Calculated properties

| compound | symmetry | case | theory | remark | result |
|---|---|---|---|---|---|
| BaCu2Ge2Lu | P-3m1 | - | PET-OMat-S (machine-learned potential) | without LO-TO splitting | highest phonon wavenumber at q = 0 (without LO–TO splitting) 194 cm⁻¹ |
| Zr3Mg | Pmmm | - | HSE06 | - | V/N 23 A^3/atom |
| SrMgIn2Al | I-4m2 | - | PBEsol | - | N(E) within ~0.2 eV of E_F 0.271 states/eV per atom; VRH shear modulus G 28.70 GPa; VRH Young's modulus 71.12 GPa; C11 71.14 GPa; C12 34.28 GPa; C13 26.27 GPa |
| MgRuY2 | P4/mmm | - | HSE06 | - | calculated energy gap 0.0 eV |
| Au3MgZr2 | P4/mmm | - | r²SCAN+rVV10 | - | N(E) within ~0.2 eV of E_F 0.745 states/eV per atom |
| CoMg2Sn | P63/mmc | - | PBEsol | - | bulk modulus B 80 GPa |
| Br2ClCs3I3K3 | Cm | - | PBEsol | - | static dielectric constant κ 6 |
| AgAuInPt | P42/mmc | - | PBEsol | - | bulk modulus B 158 GPa |
| InK2LiSeTe | I212121 | - | r²SCAN | - | electron band mass 0.33 m₀ |
| Cu3Rh2 | I4/mmm | pressurized to 8 GPa | r²SCAN | - | unit cell dimension a 2.631 Å; length of lattice vector c 17.50 Å; ρ 10.88 g/cm^3; average nearest-neighbor distance ⟨d_NN⟩ 2.530 Å; shortest Cu–neighbor distance in the first coordination shell 2.459 Å; longest Cu bond length in the first coordination shell 2.631 Å |
| TaNbGaB | Cm | - | PET-OMat-S (machine-learned potential) | - | V/N 15 A^3/atom |
| Ba3OTe2 | P-3m1 | - | r²SCAN | - | V/N 35 A^3/atom |